First-principles data

compound & space group & method & remark & formation energy [eV per atom] \\
\hline
CaRhCoP$_2$ & I$\bar{4}$m2, #119 & DFT-HSE06 & doubtful: it includes the strain energy of another functional's geometry & -0.94 \\
LaN$_2$ & I4/mmm, #139 & PBEsol+D3(BJ) & doubtful: it includes the strain energy of another functional's geometry & -1.09 \\
BaZn$_2$Sb$_2$ & P$\bar{3}$m1, #164 & r²SCAN+SOC & - & -0.63 \\
InAl3P2Sb2 & P3m1 & DFT-PBEsol & - & -0.20 \\
Fr2Ni3S4 & Fmmm & DFT-r2SCAN & - & -0.88 \\
Cs$_2$BaCd$_2$S$_4$ & C2/m, #12 & DFT-PBEsol & - & -1.20 \\
Cd$_3$Pb$_2$Sn$_3$S$_8$ & Pmm2, #25 & DFT-r2SCAN & - & -0.54 \\
BaCuCrTe$_3$ & P2$_1$/m, #11 & SevenNet-0 (machine-learned potential) & - & -0.75 \\
CsKIn$_3$ & I4/mmm, #139 & PET-OMat-S (machine-learned potential) & - & -0.13 \\
La2RuRh3Si2P2 & C2 & SOGGA & - & -1.16 \\
Bi$_{2}$IrZr$_{6}$ & No. 189 & DFT (LDA) & doubtful: it includes the strain energy of another functional's geometry & -0.54 \\
Ti$_2$V$_2$Mn & I4/mmm, #139 & optPBE-vdW & doubtful: it includes the strain energy of another functional's geometry & -0.10 \\
RbAgHgSe$_2$ & C2/m, #12 & DFT (LDA) & doubtful: it includes the strain energy of another functional's geometry & -0.50 \\
Pd$_8$AgTe$_2$ & C2/m, #12 & DFT-r2SCAN & - & -0.21 \\
Ga$_3$Al$_2$N$_2$P$_3$ & I$\bar{4}$m2, #119 & DFT-HSE06 & doubtful: it includes the strain energy of another functional's geometry & -0.52 \\
Ba$_3$SrIr$_8$Cu$_2$Sb$_6$ & Fmm2, #42 & PET-OMat-S (machine-learned potential) & - & -0.35 \\